First-principles data

At the DFT (r2SCAN) level, Cs<sub>2</sub>Hg<sub>2</sub>Br<sub>2</sub>I<sub>3</sub>Cl in Pm (uniaxially strained by +1.6% along [001]) shows a strain energy of 0.165 meV per atom and a uniaxial stress (+ tensile, − compressive) of 0.091 GPa.